Computed values

* (Mg, Ta)-codoped w-AlN with Mg on 16.7% and Ta on 8.33% of cation sites, (0001) film, equibiaxial strain -1%, one SQS realization, cell contents Al<sub>36</sub>Mg<sub>8</sub>Ta<sub>4</sub>N<sub>48</sub>: PBEsol (remark: the same calculation in r2SCAN+rVV10 missed its lab check) optical dielectric constant normal to the c-axis 4.97, ε<sub>∞</sub>,∥ 5.27
* (Mg, Ge)-codoped w-AlN with Mg on 8.33% and Ge on 8.33% of cation sites, 0 GPa, Al<sub>40</sub>Mg<sub>4</sub>Ge<sub>4</sub>N<sub>48</sub> quasirandom supercell, single configuration: r²SCAN+rVV10 (remark: this method missed its lab check) optical dielectric constant normal to the c-axis 4.32, ε<sub>∞</sub>,∥ 4.52
* w-Al<sub>0.67</sub>Sc<sub>0.33</sub>N:(Ca,O) with Ca substituting 8.33% of cations and O substituting 8.33% of anions, 0 GPa, Al<sub>28</sub>Sc<sub>16</sub>Ca<sub>4</sub>N<sub>44</sub>O<sub>4</sub> quasirandom supercell, single configuration: r²SCAN (remark: the same calculation in r2SCAN+rVV10 missed its lab check) optical dielectric constant normal to the c-axis 4.92, ε<sub>∞</sub>,∥ 5.06
* wurtzite Al<sub>0.67</sub>Sc<sub>0.33</sub>N alloyed with Y at 16.7% of the cation sites, (0001) film, equibiaxial strain 0%, one SQS realization, cell contents Al<sub>24</sub>Sc<sub>16</sub>Y<sub>8</sub>N<sub>48</sub>: PBEsol (remark: the same calculation in r2SCAN+rVV10 missed its lab check) optical dielectric constant normal to the c-axis 5.92, ε<sub>∞</sub>,∥ 6.20
* (Sr, Hf)-codoped w-GaN with Sr on 4.17% and Hf on 4.17% of cation sites, 0 GPa, Ga<sub>44</sub>Sr<sub>2</sub>Hf<sub>2</sub>N<sub>48</sub> quasirandom supercell, single configuration: r²SCAN+rVV10 (remark: this method missed its lab check) optical dielectric constant normal to the c-axis 5.57, ε<sub>∞</sub>,∥ 5.75
* (Ga, Y)-codoped w-AlN with Ga on 8.33% and Y on 8.33% of cation sites, 0 GPa, Al<sub>40</sub>Ga<sub>4</sub>Y<sub>4</sub>N<sub>48</sub> quasirandom supercell, single configuration: LDA (remark: the same calculation in r2SCAN+rVV10 missed its lab check) optical dielectric constant normal to the c-axis 4.89, ε<sub>∞</sub>,∥ 5.04
* wurtzite AlN with Si on 6.25% of the cation sites and compensating vacancies on 2.08% of the cation sites, (0001) film at 0% biaxial strain, one quasi-random Al44Si3N48 cell: r²SCAN+rVV10 (remark: this method missed its lab check) optical dielectric constant normal to the c-axis 4.20, ε<sub>∞</sub>,∥ 4.39
* wurtzite GaN with Zn on 16.7% of the cation sites and Zr on 16.7% of the cation sites, (0001) film at +2% biaxial strain, one quasi-random Ga32Zn8Zr8N48 cell: r²SCAN+rVV10 (remark: this method missed its lab check) optical dielectric constant normal to the c-axis 6.21, ε<sub>∞</sub>,∥ 6.30
* wurtzite AlN with Y on 16.7% of the cation sites, (0001) film at 0% biaxial strain, one quasi-random Al40Y8N48 cell: r²SCAN (remark: the same calculation in r2SCAN+rVV10 missed its lab check) optical dielectric constant normal to the c-axis 4.70, ε<sub>∞</sub>,∥ 4.83
* wurtzite Al0.75Sc0.25N with Si on 6.25% of the cation sites and compensating vacancies on 2.08% of the cation sites, (0001) film at -1% biaxial strain, one quasi-random Al32Sc12Si3N48 cell: LDA (remark: the same calculation in r2SCAN+rVV10 missed its lab check) optical dielectric constant normal to the c-axis 5.15, ε<sub>∞</sub>,∥ 5.41
* wurtzite Al0.75Sc0.25N with B on 12.5% of the cation sites, stress-free, one quasi-random Al30Sc12B6N48 cell: LDA (remark: the same calculation in r2SCAN+rVV10 missed its lab check) optical dielectric constant normal to the c-axis 5.45, ε<sub>∞</sub>,∥ 5.66
* (Mg, Zr)-codoped w-AlN with Mg on 16.7% and Zr on 16.7% of cation sites, (0001) film, equibiaxial strain +1%, one SQS realization, cell contents Al<sub>32</sub>Mg<sub>8</sub>Zr<sub>8</sub>N<sub>48</sub>: LDA (remark: the same calculation in r2SCAN+rVV10 missed its lab check) optical dielectric constant normal to the c-axis 5.34, ε<sub>∞</sub>,∥ 5.62
* wurtzite GaN with La on 16.7% of the cation sites, stress-free, one quasi-random Ga40La8N48 cell: HSE06 (remark: the same calculation in r2SCAN+rVV10 missed its lab check) optical dielectric constant normal to the c-axis 5.73, ε<sub>∞</sub>,∥ 5.80
* w-AlN:(Zn,O) with Zn substituting 4.17% of cations and O substituting 4.17% of anions, 0 GPa, Al<sub>46</sub>Zn<sub>2</sub>N<sub>46</sub>O<sub>2</sub> quasirandom supercell, single configuration: PBEsol (remark: the same calculation in r2SCAN+rVV10 missed its lab check) optical dielectric constant normal to the c-axis 4.54, ε<sub>∞</sub>,∥ 4.77
* wurtzite GaN with Sc on 25% of the cation sites, (0001) film at -1% biaxial strain, one quasi-random Ga36Sc12N48 cell: r²SCAN+rVV10 (remark: this method missed its lab check) optical dielectric constant normal to the c-axis 5.63, ε<sub>∞</sub>,∥ 5.82
* wurtzite GaN alloyed with Gd at 8.33% of the cation sites, (0001) film, equibiaxial strain -1%, one SQS realization, cell contents Ga<sub>44</sub>Gd<sub>4</sub>N<sub>48</sub>: LDA (remark: the same calculation in r2SCAN+rVV10 missed its lab check) optical dielectric constant normal to the c-axis 5.91, ε<sub>∞</sub>,∥ 6.13
* wurtzite Al0.83Sc0.17N with Ga on 8.33% of the cation sites, stress-free, one quasi-random Al36Sc8Ga4N48 cell: r²SCAN (remark: the same calculation in r2SCAN+rVV10 missed its lab check) optical dielectric constant normal to the c-axis 4.67, ε<sub>∞</sub>,∥ 4.88
* wurtzite ZnO alloyed with Ca at 8.33% of the cation sites, 0 GPa, Zn<sub>44</sub>Ca<sub>4</sub>O<sub>48</sub> quasirandom supercell, single configuration: r²SCAN+rVV10 (remark: this method missed its lab check) optical dielectric constant normal to the c-axis 4.21, ε<sub>∞</sub>,∥ 4.26
* (Mg, Hf)-codoped w-AlN with Mg on 8.33% and Hf on 8.33% of cation sites, (0001) film, equibiaxial strain +2%, one SQS realization, cell contents Al<sub>40</sub>Mg<sub>4</sub>Hf<sub>4</sub>N<sub>48</sub>: r²SCAN (remark: the same calculation in r2SCAN+rVV10 missed its lab check) optical dielectric constant normal to the c-axis 4.51, ε<sub>∞</sub>,∥ 4.75
* wurtzite Al<sub>0.67</sub>Sc<sub>0.33</sub>N alloyed with B at 8.33% of the cation sites, (0001) film, equibiaxial strain -2%, one SQS realization, cell contents Al<sub>28</sub>Sc<sub>16</sub>B<sub>4</sub>N<sub>48</sub>: LDA (remark: the same calculation in r2SCAN+rVV10 missed its lab check) optical dielectric constant normal to the c-axis 5.54, ε<sub>∞</sub>,∥ 5.79
* wurtzite-type AlN, (0001) film, ε<sub>xx</sub> = ε<sub>yy</sub> = 0%: r²SCAN (remark: the same calculation in r2SCAN+rVV10 missed its lab check) optical dielectric constant normal to the c-axis 4.17, ε<sub>∞</sub>,∥ 4.37
* (Li, P)-codoped w-AlN with Li on 4.17% and P on 4.17% of cation sites, 0 GPa, Al<sub>44</sub>Li<sub>2</sub>P<sub>2</sub>N<sub>48</sub> quasirandom supercell, single configuration: r²SCAN (remark: the same calculation in r2SCAN+rVV10 missed its lab check) optical dielectric constant normal to the c-axis 4.21, ε<sub>∞</sub>,∥ 4.39
* (Zn, Hf)-codoped w-Al<sub>0.67</sub>Sc<sub>0.33</sub>N with Zn on 2.08% and Hf on 2.08% of cation sites, 0 GPa, Al<sub>30</sub>Sc<sub>16</sub>HfZnN<sub>48</sub> quasirandom supercell, single configuration: r²SCAN (remark: the same calculation in r2SCAN+rVV10 missed its lab check) optical dielectric constant normal to the c-axis 5.04, ε<sub>∞</sub>,∥ 5.30
* (Mg, Ti)-codoped w-GaN with Mg on 8.33% and Ti on 8.33% of cation sites, (0001) film, equibiaxial strain -2%, one SQS realization, cell contents Ga<sub>40</sub>Mg<sub>4</sub>Ti<sub>4</sub>N<sub>48</sub>: r²SCAN+rVV10 (remark: this method missed its lab check) optical dielectric constant normal to the c-axis 5.50, ε<sub>∞</sub>,∥ 5.86